Computed values

## Li<sub>2</sub>SnSe<sub>3</sub>·7H<sub>2</sub>O [P-1]
r2SCAN+rVV10 results
hole mass 18° off the (010) normal: 1.7 m0
valence-band hole effective mass at an angle of 16° to a: 5.9 m0

## Ca<sub>5</sub>MgSe<sub>6</sub> (calcium magnesium selenide) [C2/m]
r2SCAN+rVV10 results
m*<sub>h</sub> (∥ [101]): 0.79 m0
hole effective mass along b: 0.82 m0
m*<sub>h</sub> (∥ [10−1]): 0.84 m0

## AcNaPo<sub>2</sub> [R-3m]
r2SCAN+rVV10 results
effective hole mass parallel to the ab plane: 1.6 m0
c-axis hole effective mass: 0.35 m0

## K<sub>2</sub>CdZrSe<sub>4</sub> (potassium cadmium zirconium selenide) [P2/m]
r2SCAN+rVV10 results
hole effective mass along b: 0.25 m0
valence-band hole effective mass at an angle of 4° to a: 0.98 m0
hole effective mass at 4° from the normal to the ab plane: 4.8 m0